{"formula": "Zn4MnTe5", "sg": "No. 82", "xc": "r²SCAN+rVV10", "volume per atom [Å³/atom]": 28.7}
{"formula": "Co2AsP5", "sg": "No. 12", "xc": "r²SCAN", "volume per atom [Å³/atom]": 14.7}